Calculated properties

1. Au2ZnPt in I4/mmm: r²SCAN+rVV10+SOC density of electronic states g(E) within roughly 0.4 eV on either side of the Fermi level 0.319 states/eV per atom
2. CuTa in P4/nmm: HSE ΔE_f 0.18 eV atom⁻¹
3. AlGa3P2As2 in Cm: GGA-PBEsol V/N 21.4 Å³ per atom
4. InLu3S in Pm-3m: optB86b-vdW ΔE_f -0.82 eV atom⁻¹